First-principles data

r²SCAN+rVV10 on rev-vdW-DF2 geometries run on single Hf atom on freestanding 1H-NbS₂ monolayer with one S vacancy in the top S layer (remark: this method missed its lab check; noisy, as this method makes the sheet falsely magnetic) finished: energy relative to the free atom (at the transition state for passing through) = -5.22 eV, energy relative to an adatom on the pristine sheet (at the transition state for passing through) = 2.31 eV
r²SCAN+rVV10 run on Ni adatom on free-standing O-doped 1H-WSe₂ monolayer (one upper-face Se replaced by O) (remark: this method missed its lab check) finished: energy relative to the free atom (at the transition state for passing through) = -0.27 eV, energy relative to bulk Ni (at the transition state for passing through) = 4.58 eV, energy relative to an adatom on the pristine sheet (at the transition state for passing through) = 2.33 eV
r²SCAN+rVV10 run on Rh adatom on a free-standing 1H-MoSe₂ monolayer with a V_Se2 column vacancy (top and bottom Se of the same column missing) (remark: this method missed its lab check; the saddle is unconfirmed) finished: energy relative to the free atom (at the transition state for passing through) = -3.17 eV, energy relative to bulk Rh (at the transition state for passing through) = 2.62 eV, energy relative to an adatom on the pristine sheet (at the transition state for passing through) = -0.47 eV
RPBE on r²SCAN+rVV10 geometries run on single Mo adatom on suspended graphene containing a H-passivated divacancy, one H on each of its 4 edge atoms (remark: the same calculation in r2SCAN+rVV10 missed its lab check) finished: energy relative to the free atom (at the transition state for passing through) = 2.09 eV, energy relative to an adatom on the pristine sheet (at the transition state for passing through) = 1.91 eV